Computed values

At the r2SCAN+rVV10 level, Sr3CaI8 (R-3m) shows an ab-plane effective electron mass of 0.59 mₑ and an electron effective mass along [001] of 0.90 mₑ. At the r2SCAN+U level, nickelpicromerite (K2Ni(SO4)2·6H2O) shows an electron effective mass along the b axis of 28 mₑ and an electron effective mass along [001] of 49 mₑ.